HSE06 hybrid DFT predicts that RuPb8 (P-62m) has an average volume per atom of 28.3 Å³/atom.
DFT (PBEsol) gives a (100) slab of SrIr2In2 (P4/nmm) (4.5 Å film) a DOS near E_F (about ±0.2 eV) of 0.582 states/eV per atom.
r2SCAN meta-GGA predicts that a neutral missing Ru atom (site 1 of 4) in Nb2Ru7Al5 (P2/m) (28-atom cell) (remark: doubtful: the average over energy may be far from the value at the Fermi level itself, and can even change the other way) has a DOS near E_F (about ±0.4 eV) of 0.405 states/eV per atom.
r2SCAN meta-GGA gives the (100) surface of BeHgS2 (Pna21) (12.8 Å film) a computed minimum direct energy gap of 2.105 eV.
MACE-MPA-0 (machine-learned potential) predicts that Sc6Ag5Sn (Immm) has an average volume per atom of 20.7 Å³/atom.
HSE06 hybrid DFT gives a substitutional W impurity at the vanadium site in VAl2B2O7 (R32) (1 in 4) a computed E_LUMO − E_HOMO of 1.581 eV, a total spin magnetic moment of the cell of 11 μ_B and a maximum local spin moment of 2.665 μ_B.
rev-vdW-DF2 gives the (100) surface of Sc5AsSe4 (Immm) (7.6 Å film) a DOS near E_F (about ±0.2 eV) of 0.649 states/eV per atom.
r2SCAN-L gives a substitutional Cd impurity at the Al site (site 2 of 7) in MoAl4 (P1) (1 in 24) (remark: doubtful: it includes the strain energy of another functional's geometry) an energy of substitution of 1.59 eV.
HSE06 hybrid DFT predicts that Lu2S3O (Cm) has a conduction-band effective mass of 0.68 m_0.
PET-OMat-S (machine-learned potential) gives AuCu3Sn2Bi2 (P3m1) a ΔE_f of 0.02 eV/atom.
PBEsol+DMFT predicts that MgCr5Se8 (I-4m2) has a largest persistent d-electron local moment in the paramagnet of 4.120 μ_B and a highest instantaneous on-site magnetic moment of the d electrons of 4.239 μ_B.
DFT (PBEsol) predicts that CaMgRuH6 (F-43m) has a computed width of the largest electronic gap close to E_F of 2.603 eV and a computed E_LUMO − E_HOMO of 2.603 eV.
GW (G0W0 from PBE) gives antifluorite Li2S (Fm-3m) a computed bandgap of 4.97 eV.
DFT (PBEsol) gives the (111) surface of Mg8SiSn3 (Pm-3m) (3.8 Å film) an ionisation energy of 3.64 eV.
HISS+SOC predicts that a (10-10) slab of LaScNiP2 (P63mc) (6.9 Å film) has a computed bandgap of 0.00 eV.
r2SCAN meta-GGA predicts that Ru2Ir9Ni (P4/mmm) has a unit cell dimension a of 3.807 Å and a lattice parameter c of 11.45 Å.
HSE06 hybrid DFT gives Ir6Al2B (Fm-3m) a computed bandgap of 0.00 eV.
MACE-MPA-0 (machine-learned potential) gives a neutral Zn-on-Ni antisite (next to 10 Ni and 2 Zn) in Ni7Zn (Fm-3m) (32-atom cell, Ni-rich) an E_form of 0.06 eV.
BEEF-vdW gives a (100) slab of CeRuSiH (P4/nmm) (8.3 Å film) a DOS near E_F (about ±0.2 eV) of 1.318 states/eV per atom, a spin polarization near E_F of 55.42 % and a maximum local spin moment of 0.673 μ_B.
HSEsol predicts that the (110) surface of VPtGa (I4mm) (3.9 Å film) (remark: doubtful: it includes the strain energy of another functional's geometry) has a surface energy of 2.03 J/m^2.
DFT (PBEsol) predicts that Ba2Se3S (P1) has a longitudinal sound velocity v_l (polycrystalline) of 3.332 km/s, a polycrystalline transverse sound velocity of 1.634 km/s and a Debye temperature from elastic wave velocities of 173.8 K.
BEEF-vdW gives the (11-20) surface of HfZrCN (P3m1) (6.4 Å film) a computed bandgap of 0.00 eV.
r2SCAN+rVV10 gives a substitutional Pt impurity at the Au site (14-fold site) in CaY2Au3 (P4/mmm) (1 in 12) an energy of substitution of -0.60 eV.
vdW-DF3-opt1 predicts that a substitutional Cu impurity at the Zn site (5-fold site) in Sr2ScPt4Zn3 (C222) (1 in 9) (remark: doubtful: it includes the strain energy of another functional's geometry) has an energy of substitution of 0.68 eV.
SevenNet-l3i5 (machine-learned potential) gives a (100) slab of EuNiGe3 (I4mm) (6.4 Å film) a surface energy of 0.65 J/m^2.
DFT (PBEsol) predicts that a neutral Al-on-Ti antisite defect in TiRu3Al2 (P4/mmm) (24-atom cell) has a DOS near E_F (about ±0.4 eV) of 0.679 states/eV per atom.
r2SCAN+D3(BJ) gives Bi substituting for Te in Cd2HgS2Te (I-4m2) (1 in 5) (remark: doubtful: the moment doesn't fit the electron count, so bands are partly filled on this k-mesh) a total spin magnetic moment of the cell of 1.23 μ_B and a maximum local spin moment of 0.333 μ_B.
r2SCAN+SOC gives a (100) slab of Fr2RbNbTe4 (I-42m) (13.8 Å film) (remark: doubtful: it includes the strain energy of another functional's geometry) a surface energy of 0.15 J/m^2.
HISS predicts that a sheet of Ga2SeS has an ionisation energy of 6.82 eV.
r2SCAN meta-GGA gives a (110) slab of CaSc4Pd5 (P4/mmm) (9.4 Å film) a surface energy of 1.17 J/m^2.
DFT-LDA predicts that Sc2Sb2SeS5 (Pm) has an average volume per atom of 22.2 Å³/atom.
HSE06 hybrid DFT predicts that the (010) surface of PtNi3 (C2/m) (5.2 Å film) (remark: doubtful) has a vacuum work function of 4.29 eV.